cubic Ge [No. 227], Se_Ge at the perfect screw dislocation, Burgers vector 1/2⟨110⟩, line along ⟨110⟩, core structure: glide set, reconstructed with a double period, one defect per 16.1 Å of line | HSE06 on r²SCAN geometries (remark: the same calculation in r2SCAN missed its lab check in Si; the clean core has a lower form, which was corrected for; an electronic state is unsure) | dislocation binding energy for a Fermi level 0.17 eV above the valence band maximum, positive if attractive 0.99 eV | dislocation binding energy for a Fermi level 0.42 eV above the valence band maximum, positive if attractive 1.42 eV
cubic InP [No. 216], substitutional C on the P site at the In-core 30° Shockley partial, Burgers vector 1/6⟨112⟩, line along ⟨110⟩, glide plane (111), core structure: glide set, with its core atoms paired along the line, one defect per 16.7 Å of line | dielectric-dependent r²SCAN hybrid on r²SCAN geometries (remark: the same calculation in r2SCAN missed its lab check in Si; includes the potential of a charged line, which depends on the cell) | dislocation binding energy (positive = attractive), E_F at 65% of the gap above the VBM, charge +1 at the core and -1 in the bulk 0.42 eV
cubic Si [No. 227], N_Si at the 90° Shockley partial, Burgers vector 1/6⟨112⟩, line along ⟨110⟩, glide plane (111), core structure: glide set, with the single-period reconstruction, one defect per 15.4 Å of line | r²SCAN (remark: this method missed its lab check; the clean core has a lower form, which was corrected for) | dislocation binding energy for a Fermi level 0.08 eV above the valence band maximum, positive if attractive 1.28 eV | dislocation binding energy for a Fermi level 0.59 eV above the valence band maximum, positive if attractive 1.52 eV
SiC [P63mc], interstitial B at the Si core of the basal 30° Shockley partial, 4H polytype, Burgers vector 1/3⟨1-100⟩, line along ⟨11-20⟩, glide plane (0001), core structure: glide set, with its core atoms paired along the line, one defect per 12.3 Å of line | r²SCAN (remark: this method missed its lab check in Si) | dislocation binding energy for a Fermi level 0.44 eV above the valence band maximum, positive if attractive 1.57 eV | dislocation binding energy for a Fermi level 2.44 eV above the valence band maximum, positive if attractive 2.66 eV
cubic AsGa [No. 216], Ga replacing As at the Ga-core 60-degree full dislocation, Burgers vector 1/2⟨110⟩, line along ⟨110⟩, glide plane (111), core structure: glide set, with a 5/7 ring and a single period, one defect per 16.0 Å of line | HSE06 on r²SCAN geometries (remark: the same calculation in r2SCAN missed its lab check in Si) | defect–dislocation binding energy for q = 0, positive for attraction 1.35 eV